Computed values

Compound	Space group	System	Functional	Remark	Surface energy γ [J/m^2]
CoGa3Ti2 (10-10)	P63/mmc	4.3 Å film	DFT-r2SCAN	-	1.61
Ca3Sc2HfAs6	C2/m	(010) surface, 5.9 Å film	r2SCAN+SOC	doubtful: it includes the strain energy of another functional's geometry	1.04
O6Ta2W (001)	P42/mnm	16.9 Å film	DFT-HSE06	doubtful: it includes the strain energy of another functional's geometry	1.88
PtTe (101)	P42/mmc	6.8 Å film	mBEEF	doubtful: it includes the strain energy of another functional's geometry	0.51
MoO2Rb2S2 (001)	C2/c	4.2 Å film	PET-OMAD-S (machine-learned potential)	-	0.13
Pd5Sn	C2/m	(100) surface, 12.4 Å film	DFT-HSE06	doubtful: it includes the strain energy of another functional's geometry	1.42
AlTa5W4 (110)	P4/mmm	6.9 Å film	DFT-HSE06	doubtful: it includes the strain energy of another functional's geometry	3.06
CCoFeGe2La2 (010)	Cm	8.0 Å film	DFT-HSE06	doubtful: it includes the strain energy of another functional's geometry	1.68
CaRb2S4Zn2 (010)	C2/m	5.9 Å film	DFT-PBEsol	-	0.64
CaZnGe	P-62m	(10-10) surface, 11.9 Å film	DFT (LDA)	doubtful: it includes the strain energy of another functional's geometry	1.18
Ba2AuP	R3m	(11-20) surface, 6.8 Å film	SevenNet-0 (machine-learned potential)	-	0.53
Ag4Cu (100)	P4/nmm	11.4 Å film	DFT-HSE06	doubtful: it includes the strain energy of another functional's geometry	0.98
BaScSn (100)	P4/nmm	5.0 Å film	DFT-PBEsol	-	0.78
Co2GePSr (100)	I4mm	3.8 Å film	PET-OMat-S (machine-learned potential)	-	1.16
PrCrO4	I41/amd	(110) surface, 5.1 Å film	PET-OMat-S (machine-learned potential)	-	0.57
HgBiAs	R3m	(11-20) surface, 8.0 Å film	DFT-PBEsol	-	0.32
HgZn2Se2Te	P3m1	(11-20) surface, 8.4 Å film	MS0	doubtful: it includes the strain energy of another functional's geometry	0.22
CoGaNbRh (110)	F-43m	6.4 Å film	PET-OMat-S (machine-learned potential)	-	1.70
Ir4Nb5Pd (110)	P4/mmm	6.0 Å film	DFT-r2SCAN	-	2.62
Au2PdSb2Sn2 (110)	C2/m	11.8 Å film	HISS+SOC	doubtful: it includes the strain energy of another functional's geometry	0.70
Nb2O6Y (010)	C2/m	7.6 Å film	DFT-r2SCAN	-	0.95
CuO8P2Zn2 (001)	P-1	6.1 Å film	DFT-r2SCAN	-	0.37
MgN2Zn2 (10-11)	P-3m1	10.2 Å film	PET-OMat-S (machine-learned potential)	-	0.84
AsCsZn (11-20)	P-6m2	10.6 Å film	PBEsol+D3	doubtful: it includes the strain energy of another functional's geometry	0.48